DFT results

At the AM05 level, substitutional Ba on the K site (site 1 of 2) in TlScK$_2$Cl$_6$ [R3, #146] (1 in 8) shows a total magnetic moment per cell of 1 μ_B and a largest atomic spin magnetic moment of 0.230 μ_B.
According to PET-OMat-S (machine-learned potential), W$_3$Mo$_3$TaNb$_2$ [Cm, #8] has a transverse wave speed c$_T$ in a polycrystalline solid of 2.571 km s⁻¹ and a θ$_D$ from elastic constants of 336.5 K.
According to PET-OMat-S (machine-learned potential), AlCoIrHf [F$\bar{4}$3m, #216] has an atomic volume of 15.0 Å³/atom.
At the N12 level, substitutional P on the Zn site (site 1 of 2) in alpha-V$_2$Zn$_3$O$_8$ (1 in 6) shows a total magnetic moment per cell of 3 μ_B and a largest atomic spin magnetic moment of 1.183 μ_B.
According to rev-vdW-DF2, AsSe2 [C2/m] has an atomic volume of 24.5 Å³/atom.
According to GGA-PBEsol, a neutral As vacancy (site 7 of 7) in Al$_5$Ga$_3$PAs$_7$ [Pm, #6] (32-atom cell) has an average outward breathing displacement of the defect's nearest neighbours of -0.289 Å and a largest host-atom relaxation distance of 0.392 Å.
At the MS-B86bl level, substitutional As on the Te site in HgCd$_2$MgTe$_4$ [I$\bar{4}$, #82] (1 in 16) (remark: doubtful) shows a total magnetic moment per cell of 0.252 μ_B and a largest atomic spin magnetic moment of 0.051 μ_B.
At the rMS-RPBEl level, the Mo$_2$V (010) surface [P2$_1$/m, #11] (10.9 Å film) shows a work function φ of 4.42 eV.